Computed values

Calculations on substitutionally W-doped MgZnO₂ (Pmc21), W_Mg on 3.12% of the Mg sites, 6.6×10²⁰ cm⁻³ (ordered alloy, periodic array of neutral dopants, at the undoped r2SCAN lattice, site symmetry m) with DFT (r2SCAN) (remark: not checked against measurements; another form is close in energy, and other methods may prefer it) yield a mean nearest-neighbor distance of W of 2.020 Å, a shortest nearest-neighbor distance of W of 1.941 Å, a longest nearest-neighbor distance of W of 2.255 Å, a displacement of W from the lattice site of 0.36 Å, a magnetic moment per dopant of 2.82 μB and a mean nearest-neighbor distance of the replaced atom in the undoped host of 1.964 Å.